{"compound": "wurtzite GaN with Lu on 16.7% of the cation sites", "system": "(0001) film at +1% biaxial strain, one quasi-random Ga40Lu8N48 cell", "method": "r2SCAN+rVV10", "density [g/cc]": 6.883, "effective polar phonon frequency perpendicular to the c axis [cm^-1]": 520, "effective polar optical phonon frequency parallel to the c axis [cm^-1]": 471}
{"compound": "P42/nmc ZrO₂ containing 12.5 cation% Gd, 6.25 cation% Ce and compensating vacancies on 3.12% of O sites", "system": "zero stress, one Zr₂₆Gd₄Ce₂O₆₂ special quasirandom structure (SQS)", "method": "r2SCAN+rVV10", "remark": "the tetragonal cell is distorted, and is tetragonal only on average", "density [g/cc]": 6.411, "effective polar vibrational mode frequency [cm^-1]": 244}
{"compound": "solid Ti(C4H12AsClN2)(NMe2)Cl3 (C4H12AsClN2 has SMILES CN(C)[As](Cl)N(C)C)", "system": "molecular crystal, space group P21/c, 4 formula units per primitive cell", "method": "rev-vdW-DF2", "density [g/cc]": 1.810, "unique-axis lattice constant [Å]": 15.632}
{"compound": "polar orthorhombic (Pca21) HfO2 with Mg on 3.12% of the cation sites and compensating vacancies on 1.56% of the O sites", "system": "(111) film at 0% biaxial strain, one quasi-random Hf31MgO63 cell", "method": "r2SCAN+rVV10", "density [g/cc]": 10.282, "effective polar vibrational mode frequency [cm^-1]": 309}
{"compound": "Li/Hf co-substituted wurtzite AlN with cation-site fractions of 12.5% Li and 25% Hf", "system": "zero stress, one Al₃₀Hf₁₂Li₆N₄₈ special quasirandom structure (SQS)", "method": "r2SCAN+rVV10", "density [g/cc]": 5.538, "effective polar phonon frequency perpendicular to the c axis [cm^-1]": 605, "effective polar optical phonon frequency parallel to the c axis [cm^-1]": 410}
{"compound": "P42/nmc-phase ZrO₂ whose cation sites are 6.25% Nd and whose O sites are 1.56% vacant, the vacancies compensating the dopant", "system": "in-plane cell vectors of the polar phase's (111) plane scaled by 0% biaxial strain, own orientation of lowest energy, one special quasi-random Zr₃₀Nd₂O₆₃ cell", "method": "r2SCAN+rVV10", "remark": "the tetragonal cell is distorted, and is tetragonal only on average", "density [g/cc]": 6.122, "effective polar vibrational mode frequency [cm^-1]": 216}
{"compound": "wurtzite GaN with Be on 2.08% of the cation sites and O on 2.08% of the anion sites", "system": "stress-free, one quasi-random Ga47BeN47O cell", "method": "r2SCAN+rVV10", "density [g/cc]": 6.094, "effective polar phonon frequency perpendicular to the c axis [cm^-1]": 545, "effective polar optical phonon frequency parallel to the c axis [cm^-1]": 531}
{"compound": "vacancy-compensated Ga-doped Hf₀.₅Zr₀.₅O₂ (monoclinic, P21/c) with 6.25% Ga on cation sites and 1.56% vacancies on O sites", "system": "in-plane cell vectors of the polar phase's (111) plane scaled by -1% biaxial strain, own orientation of lowest energy, one special quasi-random Hf₁₅Zr₁₅Ga₂O₆₃ cell", "method": "r2SCAN+rVV10", "remark": "the monoclinic phase is strongly distorted", "density [g/cc]": 7.823, "effective polar vibrational mode frequency [cm^-1]": 275}
{"compound": "solid Hf(C7H7)(C5H4Me) (C7H7 has SMILES C1=CC=C[CH-]C=C1)", "system": "molecular crystal, SG P21/c, 4 f.u./primitive cell, hypothetical packing modeled on the Zr analog", "method": "rev-vdW-DF2", "density [g/cc]": 2.227, "unique-axis lattice constant [Å]": 8.129}
{"compound": "Y-substituted polar orthorhombic ZrO₂ with Y on 6.25% of cation sites and 1.56% of the O sites vacant to compensate it", "system": "(001) growth plane, +3% biaxial strain, disorder represented by a single quasi-random Zr₃₀Y₂O₆₃ supercell", "method": "r2SCAN+rVV10", "density [g/cc]": 5.695, "effective polar vibrational mode frequency [cm^-1]": 267}
{"compound": "ZrO₂, tetragonal, S.G. P42/nmc, 18.8% of cation sites occupied by Sn", "system": "zero stress, one Zr₂₆Sn₆O₆₄ special quasirandom structure (SQS)", "method": "r2SCAN+rVV10", "density [g/cc]": 6.269, "effective polar vibrational mode frequency [cm^-1]": 188}
{"compound": "solid Ru(C12H13)(C5H5) (C12H13 has SMILES C1=CC(CCc2ccc[cH-]2)=CC1)", "system": "hypothetical molecular crystal built by substitution in the Fe analogue's structure, P21/c, 4 f.u. in the primitive cell, crystallographic disorder replaced by an ordered arrangement", "method": "rev-vdW-DF2", "density [g/cc]": 1.673, "unique-axis lattice constant [Å]": 7.503}
{"compound": "Zn/Ge co-substituted wurtzite AlN with cation-site fractions of 12.5% Zn and 12.5% Ge", "system": "zero stress, one Al₃₆Zn₆Ge₆N₄₈ special quasirandom structure (SQS)", "method": "r2SCAN+rVV10", "density [g/cc]": 4.018, "effective polar phonon frequency perpendicular to the c axis [cm^-1]": 627, "effective polar optical phonon frequency parallel to the c axis [cm^-1]": 587}
{"compound": "ditungsten nitride", "space_group": "I4₁/amd", "system": "randomly placed Si atoms on W sites, concentration 9% on the tungsten sublattice, 6.2 per 100 sites overall", "method": "GGA-PBEsol", "remark": "many defects may have changed form on relaxing", "density [g/cc]": 16.5, "volume change relative to the perfect crystal with the same number of lattice sites (uncertainty at least 0.5 percentage points) [%]": -0.4}
{"compound": "solid Cu(C8H14NO)2 (C8H14NO has SMILES CC([O-])=CC(C)=NC(C)C)", "system": "molecular solid, C2/c, 2 f.u. per primitive cell", "method": "rev-vdW-DF2", "density [g/cc]": 1.319, "unique-axis lattice constant [Å]": 9.805, "lowest non-acoustic phonon frequency at the Gamma point [cm^-1]": 30}
{"compound": "amorphous Y2O3", "system": "over 5 cells of 105 atoms", "method": "r2SCAN+rVV10", "remark": "a learned potential made the glass", "density [g/cm³]": 5.09}
{"compound": "cation-codoped polar orthorhombic Hf₀.₅Zr₀.₅O₂ containing Lu (6.25% of cation sites) and Ta (6.25% of cation sites)", "system": "zero stress, one Hf₁₄Zr₁₄Lu₂Ta₂O₆₄ special quasirandom structure (SQS)", "method": "r2SCAN+rVV10", "density [g/cc]": 8.533, "effective polar vibrational mode frequency [cm^-1]": 306}
{"compound": "solid C2H8GeO (SMILES CO[CH2][GeH3])", "system": "molecular crystal, space group Pna21, 8 formula units per primitive cell, hypothetical packing copied from the Si analogue", "method": "rev-vdW-DF2", "density [g/cc]": 1.654, "shortest lattice parameter [Å]": 4.523, "median of the three unit-cell edge lengths [Å]": 7.240, "longest cell axis length [Å]": 29.615}
{"compound": "TiSi", "space_group": "Pnma", "system": "randomly placed Si vacancies, 6.2 per 100 lattice sites, or 12% of the Si sites", "method": "GGA-PBEsol", "density [g/cc]": 4.22, "volume change relative to the perfect crystal with the same number of lattice sites (uncertainty at least 0.5 percentage points) [%]": -2.0}
{"compound": "tetragonal (P42/nmc) ZrO2 with Y on 6.25% of the cation sites and Ta on 6.25% of the cation sites", "system": "clamped to the polar phase's (001) plane at -2% biaxial strain, in its own lowest orientation, one quasi-random Zr28Y2Ta2O64 cell", "method": "r2SCAN+rVV10", "density [g/cc]": 6.382, "effective polar vibrational mode frequency [cm^-1]": 217}
{"compound": "non-crystalline Ti₃₈B₂₅N₃₇", "system": "ISPIN = 1", "method": "RPBE on rescaled r2SCAN cells", "remark": "not checked against measurements; a learned potential made the glass", "density [g/cc]": 4.14}
{"compound": "amorphous Ru50Ta50", "method": "r2SCAN meta-GGA", "remark": "not checked against measurements; a learned potential made the glass", "density [g/cm³]": 14.50, "rough bulk modulus [GPa]": 250}
{"compound": "wurtzite GaN with Mg on 8.33% of the cation sites and Hf on 8.33% of the cation sites", "system": "(0001) film at 0% biaxial strain, one quasi-random Ga40Mg4Hf4N48 cell", "method": "r2SCAN+rVV10", "density [g/cc]": 6.310, "effective polar phonon frequency perpendicular to the c axis [cm^-1]": 544, "effective polar optical phonon frequency parallel to the c axis [cm^-1]": 486}
{"compound": "iridium monosilicide", "space_group": "Pnma", "system": "randomly placed Si vacancies, concentration 12% on the silicon sublattice, 6.0 per 100 sites overall", "method": "GGA-PBEsol", "remark": "a cell changed shape, which a film might not allow", "density [g/cc]": 13.5, "volume change relative to the perfect crystal with the same number of lattice sites (uncertainty at least 0.5 percentage points) [%]": -5.1}